compound, symmetry, case, method, "near-Fermi-level density of states (DOS, window half-width ≈ 0.4 eV) [states/eV per atom]"
Ti2C (dititanium carbide), No. 141, "Ru_Ti center, site fraction 1/16", r²SCAN, 0.647